{"compound": "SrHOI", "space_group": "P6_3mc", "method": "WC", "m_h* (harmonic average over directions) [m0]": 0.786}
{"compound": "BaCdPH", "space_group": "P6_3mc", "method": "r²SCAN", "m_h* (harmonic average over directions) [m0]": 0.365}
{"compound": "Li4Sr3SnGeN6", "space_group": "Cm", "method": "GGA-PBEsol", "remark": "doubtful", "m_h* (harmonic average over directions) [m0]": 1.357}
{"compound": "Ba2AgAuO4", "space_group": "C2/m", "method": "GGA-PBEsol", "m_h* (harmonic average over directions) [m0]": 1.303, "Voigt–Reuss–Hill shear modulus [GPa]": 26.09, "aggregate Young's modulus Y (VRH) [GPa]": 70.65, "highest Γ-point phonon frequency of the simulation cell [cm^-1]": 557.8, "Poisson's ratio (Voigt–Reuss–Hill average)": 0.354, "polycrystalline longitudinal sound velocity [km/s]": 3.888}
{"compound": "KTlCu2Cl4", "space_group": "I222", "method": "HSE06", "remark": "doubtful", "m_h* (harmonic average over directions) [m0]": 1.403, "Voigt–Reuss–Hill shear modulus [GPa]": 5.43, "aggregate Young's modulus Y (VRH) [GPa]": 14.29, "Poisson's ratio (Voigt–Reuss–Hill average)": 0.315, "polycrystalline longitudinal sound velocity [km/s]": 2.324, "aggregate shear-wave velocity V_S [km/s]": 1.207}
{"compound": "Sr2Ca4TeSeS4", "space_group": "C2", "method": "r²SCAN", "m_h* (harmonic average over directions) [m0]": 0.512, "highest Γ-point phonon frequency of the simulation cell [cm^-1]": 245.3, "ΔH_mix relative to Sr2Ca4TeSe5 (C2) and Sr2Ca4TeS5 (C2) [meV per atom]": 3.767}
{"compound": "Tl2LiYI6", "space_group": "Fm-3m", "method": "GGA-PBEsol", "remark": "doubtful", "m_h* (harmonic average over directions) [m0]": 0.878}
{"compound": "MgInBr2Cl", "space_group": "P4/mmm", "method": "LDA (VWN)", "m_h* (harmonic average over directions) [m0]": 0.567}